Relaxed structures from a DFT study of P at the coincidence interface of Mo(110) with β-Si3N4(0001)

They can include metastable forms and reference structures, such as a clean host or a free molecule. Learned potentials proposed many of the starting structures, and made any amorphous part.

A slab (Mo90N64PSi48), relaxed in r2SCAN with the first 43 atoms held:
203
Lattice="0 7.7175 0 -13.6428 0 0 0 0 36.51" pbc="T T F"
N -2.222 1.028 15.489
N -11.529 1.501 15.456
N -6.637 1.457 15.515
Si -1.19 2.458 15.539
N -9.056 4.964 15.523
N -4.761 5.199 15.489
N -13.46 5.405 15.544
Si -8.401 1.648 15.637
Si -4.013 3.615 15.604
N -2.261 3.849 15.639
Si -1.586 5.47 15.646
Si -10.848 7.625 15.613
Si -7.99 6.339 15.655
N -9.079 0.025 15.752
Si -12.052 2.371 16.849
Si -2.784 0.249 16.934
Si -5.623 1.343 16.92
N -0.108 2.521 16.851
Si -5.175 6.053 16.932
N -4.514 7.683 16.855
N -8.998 2.539 17.006
N -4.45 2.666 16.996
N -11.335 4.028 17.02
Si -9.538 4.213 17.011
Si -12.49 5.491 16.966
N -6.906 6.341 17.044
N -11.491 6.929 17.059
N -2.11 6.243 17.164
Mo -10.009 7.399 18.808
Mo -0.08 2.378 18.908
Mo -10.734 2.497 18.911
Mo -8.019 2.453 18.875
Mo -2.741 2.455 18.899
Mo -0.84 5.131 18.929
Mo -3.559 5.167 18.913
Mo -12.633 7.645 18.93
Mo -7.268 7.608 18.887
Mo -5.392 2.706 18.978
Mo -6.336 5.132 18.998
Mo -1.684 7.586 19.049
Mo -4.545 7.692 19.109
Mo -11.815 4.852 19.179
Mo -9.018 5.067 19.243
P -1.817 0.139 5.665
N -2.434 4.19 6.628
N -9.116 0.013 6.705
N -4.968 5.365 6.846
Si -1.647 5.878 6.848
N -2.363 1.024 6.906
N -11.558 1.423 6.891
N -6.678 1.479 6.885
N -9.165 4.926 6.912
Si -10.81 0.03 7.135
Si -8.257 1.475 7.145
Si -4.075 4.046 7.055
N -0.157 4.984 7.239
Si -8.298 6.251 7.154
Si -1.154 3.618 7.616
Si -5.668 1.505 8.227
Si -5.357 6.19 8.245
N -4.652 0.085 8.296
Si -2.918 0.276 8.344
Si -12.097 2.244 8.252
N -4.517 2.886 8.26
N -11.418 3.869 8.272
Si -9.659 4.07 8.272
N -11.404 6.67 8.335
N -8.96 2.436 8.366
N -0.216 2.446 8.4
Si -12.475 5.242 8.36
N -7.123 6.38 8.381
N -2.134 6.443 8.43
N -2.16 3.876 9.481
Si -4.067 3.723 9.728
N -4.833 5.304 9.74
N -9.138 0.019 9.758
N -2.347 1.069 9.815
N -11.662 1.413 9.769
N -6.618 1.542 9.764
Si -8.383 1.643 9.833
Si -1.202 2.352 9.828
N -9.134 4.879 9.785
N -13.405 5.395 9.849
Si -1.512 5.579 9.786
Si -8.096 6.299 9.844
Si -10.906 7.553 9.829
N -4.591 0.024 11.206
Si -2.842 0.197 11.237
Si -5.615 1.461 11.188
Si -12.108 2.279 11.206
N -0.238 2.407 11.241
N -4.509 2.864 11.173
N -11.405 3.89 11.223
Si -9.642 4.074 11.239
Si -5.307 6.131 11.205
N -7.075 6.303 11.247
N -8.891 2.477 11.258
Si -12.429 5.318 11.277
N -2.07 6.315 11.251
N -11.361 6.718 11.273
N -11.6 1.446 12.64
N -6.596 1.499 12.64
N -2.272 3.863 12.613
N -4.814 5.264 12.635
N -9.081 0.034 12.716
N -2.289 1.022 12.66
Si -8.363 1.647 12.71
Si -1.237 2.436 12.672
Si -4.036 3.683 12.659
N -9.109 4.914 12.671
N -13.431 5.355 12.7
Si -1.557 5.474 12.706
Si -8.047 6.322 12.72
Si -10.838 7.576 12.712
N -4.568 0.002 14.102
Si -2.808 0.182 14.099
Si -5.609 1.433 14.091
Si -12.098 2.325 14.06
N -8.864 2.486 14.143
N -0.223 2.456 14.068
N -4.517 2.818 14.094
N -11.384 3.936 14.131
Si -9.606 4.092 14.134
Si -12.428 5.356 14.137
Si -5.284 6.103 14.099
N -7.042 6.314 14.142
N -2.082 6.294 14.149
N -11.356 6.757 14.156
Mo -11.742 1.158 21.086
Mo -9.004 1.203 21.108
Mo -1.759 3.776 21.105
Mo -13.568 6.318 21.148
Mo -6.293 1.241 21.184
Mo -3.563 1.245 21.161
Mo -0.847 1.193 21.206
Mo -12.669 3.71 21.192
Mo -7.19 3.771 21.231
Mo -4.475 3.814 21.183
Mo -10.84 6.348 21.189
Mo -2.662 6.339 21.18
Mo -8.094 6.414 21.232
Mo -5.404 6.361 21.187
Mo -9.903 3.727 21.254
Mo -13.573 2.465 23.394
Mo -10.84 2.469 23.404
Mo -8.106 2.48 23.422
Mo -5.373 2.494 23.407
Mo -2.656 2.499 23.402
Mo -11.759 5.055 23.41
Mo -9.029 5.064 23.43
Mo -6.299 5.059 23.419
Mo -3.565 5.067 23.401
Mo -0.835 5.051 23.394
Mo -12.655 7.619 23.406
Mo -9.943 7.637 23.399
Mo -7.205 7.643 23.4
Mo -4.473 7.64 23.414
Mo -1.748 7.632 23.392
Mo -11.754 1.196 25.629
Mo -9.023 1.201 25.642
Mo -6.294 1.206 25.641
Mo -3.562 1.204 25.629
Mo -0.836 1.201 25.624
Mo -12.661 3.77 25.631
Mo -9.935 3.77 25.634
Mo -7.202 3.775 25.643
Mo -4.473 3.778 25.641
Mo -1.745 3.772 25.627
Mo -13.574 6.344 25.63
Mo -10.843 6.346 25.643
Mo -2.653 6.346 25.633
Mo -8.116 6.35 25.645
Mo -5.383 6.354 25.639
Mo -13.572 2.485 27.871
Mo -10.844 2.489 27.879
Mo -8.117 2.488 27.88
Mo -5.382 2.486 27.878
Mo -2.654 2.485 27.873
Mo -11.754 5.058 27.874
Mo -9.023 5.063 27.882
Mo -6.294 5.059 27.88
Mo -3.565 5.059 27.875
Mo -0.837 5.059 27.875
Mo -12.664 7.633 27.875
Mo -9.937 7.632 27.878
Mo -7.204 7.634 27.881
Mo -4.475 7.63 27.877
Mo -1.748 7.631 27.874
Mo -11.757 1.202 30.004
Mo -9.026 1.203 30.005
Mo -6.294 1.199 30.003
Mo -3.562 1.202 30.005
Mo -0.838 1.202 30.003
Mo -12.661 3.774 30.005
Mo -9.938 3.773 30.005
Mo -7.203 3.775 30.004
Mo -4.47 3.774 30.003
Mo -1.743 3.774 29.999
Mo -13.573 6.345 30.002
Mo -10.844 6.348 30.007
Mo -8.117 6.344 30.005
Mo -5.384 6.347 30.004
Mo -2.655 6.348 30.002
